First-principles data

- Tl2TeSe4 (space group C2/m): r²SCAN with spin–orbit coupling VB spin splitting 0.00 meV, spin-splitting parameter α of the valence band 0.00 eV Å, conduction-electron spin splitting 0.00 meV, CB spin-splitting coefficient α 0.00 eV Å
- Ca2GaSbP (space group P21/m): r²SCAN+rVV10 V/N 27 Å3/atom
- BaSrZn4 (space group Immm): DFT-r2SCAN density of states at the Fermi level 0.69 per eV per atom
- Mg2Ag4Zn5 (space group Fmmm): DFT-r2SCAN ρ 6.78 g/cm³